crystal  space group  case  theory  remark  result
Ta2N  P-3m1  free-standing 0.98 nm thick (0001) film, 6 atomic layers, both faces Ta-terminated and cut 1.26 Å above the next N layer, 300 K, current along [11-20]  PBEsol on rescaled r²SCAN geometries  not checked against measurements  G_ball/W (ΔEF = -0.2 eV) 11.5 G₀/nm; G_ball/W (ΔEF = -0.1 eV) 10.5 G₀/nm; G_ball/W (ΔEF = +0.1 eV) 8.37 G₀/nm; G_ball/W (ΔEF = +0.2 eV) 8.48 G₀/nm
Al3Sc  Pm-3m, no. 221  isolated 1.3 nm thick (110) slab, conduction along [001] at 300 K, ordered array of 4.2 hydrogen adatoms per nm² on the upper face of 9 atomic layers ending in aluminum on both sides  r2SCAN  not checked against measurements  G_ball/W 9.33 G₀/nm; ballistic electrical conductance divided by cross-section area 0.556 ×10¹⁵ S/m²; ratio of ballistic conductance per cross-sectional area to that of the bulk 0.957; CRTA conductivity divided by the bulk value at identical τ 0.649; G_bal/G_bal,clean along the same crystal direction 0.895
Ni2Al3  P-3m1, no. 164  isolated 1 nm thick (11-20) slab, 5-layer slab at 300 K, current in the [0001] direction  r2SCAN  not checked against measurements  G_ball/W (ΔEF = -0.2 eV) 8.32 G₀/nm; G_ball/W (ΔEF = -0.1 eV) 7.73 G₀/nm; G_ball/W (ΔEF = +0.1 eV) 6.46 G₀/nm; G_ball/W (ΔEF = +0.2 eV) 6.49 G₀/nm
Ru2Al3  I4/mmm  free-standing 0.71 nm thick (001) film, 5 atomic layers, both faces Al-terminated and cut 1.26 Å above the next Ru layer, 300 K, current along [110]  PBEsol + non-self-consistent spin-orbit coupling on rescaled r²SCAN geometries  not checked against measurements  G_ball/W 4.20 G₀/nm; ballistic electrical conductance divided by cross-section area 0.456 ×10¹⁵ S/m²; ratio of ballistic conductance per cross-sectional area to that of the bulk 0.893; CRTA conductivity divided by the bulk value at identical τ 1.20
Os  P63/mmc  free-standing 1.08 nm thick (0001) film, 5 atomic layers, with 7.7 Cl atoms/nm² adsorbed in an ordered layer on the top face, 300 K, current along [11-20]  RPBE on rescaled r²SCAN geometries  not checked against measurements; the adsorbed atoms are so close that they probably repel and overlap  G_ball/W 15.2 G₀/nm; ballistic electrical conductance divided by cross-section area 1.08 ×10¹⁵ S/m²; ratio of ballistic conductance per cross-sectional area to that of the bulk 0.926; CRTA conductivity divided by the bulk value at identical τ 0.640; G_bal/G_bal,clean along the same crystal direction 0.695
Pt2Si  I4/mmm  free-standing 0.61 nm thick (112) film, 3 atomic layers, 300 K, current along [11-1]  RPBE on rescaled r²SCAN geometries  not checked against measurements  G_ball/W 5.54 G₀/nm; ballistic electrical conductance divided by cross-section area 0.695 ×10¹⁵ S/m²; ratio of ballistic conductance per cross-sectional area to that of the bulk 0.886; CRTA conductivity divided by the bulk value at identical τ 0.827
Pd2Al3  P-3m1  free-standing 0.84 nm thick (11-20) film, 4 atomic layers, 300 K, current along [1-100]  PBEsol + non-self-consistent spin-orbit coupling on rescaled r²SCAN geometries  not checked against measurements  G_ball/W 6.19 G₀/nm; ballistic electrical conductance divided by cross-section area 0.569 ×10¹⁵ S/m²; ratio of ballistic conductance per cross-sectional area to that of the bulk 1.01; CRTA conductivity divided by the bulk value at identical τ 0.620
Al3Ti  I4/mmm, no. 139  isolated 1.83 nm thick (112) slab, D0₂₂ structure, 8 atomic layers, 300 K, current along [11-1]  r2SCAN  not checked against measurements; magnetic here, unlike the bulk, perhaps spuriously; functionals differ widely on its moments  G_ball/W (ΔEF = -0.2 eV) 9.32 G₀/nm; G_ball/W (ΔEF = -0.1 eV) 8.75 G₀/nm; G_ball/W (ΔEF = +0.1 eV) 8.48 G₀/nm; G_ball/W (ΔEF = +0.2 eV) 7.42 G₀/nm
Cu  Fm-3m, no. 225  isolated 1.14 nm thick (110) slab, slab of 9 atomic layers, ordered N adlayer (5.5 atoms/nm²) on the top surface, 300 K, transport along [1-10]  r2SCAN  not checked against measurements; the adsorbed layer is unstable against desorbing as molecules  G_ball/W (ΔEF = -0.2 eV) 7.99 G₀/nm; G_ball/W (ΔEF = -0.1 eV) 9.00 G₀/nm; G_ball/W (ΔEF = +0.1 eV) 8.62 G₀/nm; G_ball/W (ΔEF = +0.2 eV) 7.81 G₀/nm
TaN  Fm-3m, no. 225  isolated 1.1 nm thick (100) slab, 5-layer slab at 300 K, current in the [001] direction  PBEsol + non-self-consistent spin-orbit coupling on rescaled r²SCAN geometries  not checked against measurements  G_ball/W (ΔEF = -0.2 eV) 12.6 G₀/nm; G_ball/W (ΔEF = -0.1 eV) 12.9 G₀/nm; G_ball/W (ΔEF = +0.1 eV) 14.2 G₀/nm; G_ball/W (ΔEF = +0.2 eV) 14.0 G₀/nm
Os2Al3  I4/mmm  free-standing 2.12 nm thick (001) film, 15 atomic layers, both faces Al-terminated and cut 1.26 Å above the next Os layer, 300 K, current along [010]  r2SCAN  not checked against measurements  G_ball/W 14.1 G₀/nm; ballistic electrical conductance divided by cross-section area 0.515 ×10¹⁵ S/m²; ratio of ballistic conductance per cross-sectional area to that of the bulk 0.963; CRTA conductivity divided by the bulk value at identical τ 1.03
Pt  Fm-3m  free-standing 0.23 nm thick (111) film, 1 atomic layer, 300 K, current along [1-21]  PBEsol + non-self-consistent spin-orbit coupling  not checked against measurements  G_ball/W (ΔEF = -0.1 eV) 4.57 G₀/nm
CuAl2  I4/mcm, no. 140  isolated 1.12 nm thick (101) slab, atomic layers: 18, termination: Al on Cu (both surfaces), as-cut outer layer spacing: 0.34 Å, adsorbate: F (ordered, top surface), coverage: 4.3 atoms/nm², temperature: 300 K, current direction: [1-1-1]  r2SCAN  not checked against measurements  G_ball/W (ΔEF = -0.2 eV) 7.73 G₀/nm; G_ball/W (ΔEF = -0.1 eV) 7.05 G₀/nm; G_ball/W (ΔEF = +0.1 eV) 6.56 G₀/nm; G_ball/W (ΔEF = +0.2 eV) 6.23 G₀/nm
OsAl  Pm-3m, no. 221  isolated 1.48 nm thick (110) slab, 7-layer slab at 300 K, current in the [1-10] direction  RPBE on rescaled r²SCAN geometries  not checked against measurements  G_ball/W (ΔEF = -0.2 eV) 18.9 G₀/nm; G_ball/W (ΔEF = -0.1 eV) 18.2 G₀/nm; G_ball/W (ΔEF = +0.1 eV) 17.2 G₀/nm; G_ball/W (ΔEF = +0.2 eV) 16.0 G₀/nm
NiSi  Pnma, no. 62  isolated 1.11 nm thick (001) slab, atomic layers: 16, termination: Si on Ni (both surfaces), as-cut outer layer spacing: 0.59 Å, adsorbate: H (ordered, top surface), coverage: 5.9 atoms/nm², temperature: 300 K, current direction: [010]  PBEsol on rescaled r²SCAN geometries  not checked against measurements  G_ball/W (ΔEF = -0.2 eV) 7.87 G₀/nm; G_ball/W (ΔEF = -0.1 eV) 7.84 G₀/nm; G_ball/W (ΔEF = +0.1 eV) 7.45 G₀/nm; G_ball/W (ΔEF = +0.2 eV) 6.83 G₀/nm